an O vacancy near the interface of nitrided SiO2 on the polar faces of 4H-SiC (4.6 Å into the amorphous SiO2 from interface 1, the Si face, (0001), of 4H-SiC against nitrided SiO2, at a site bonded to 2 Si) was studied in HISS (remark: one site in one model; the same calculation in HSE06 missed its lab check), where its E(+2/0) − E$_{V}$ in terms of the 4H-SiC valence band edge equals 0.31 eV.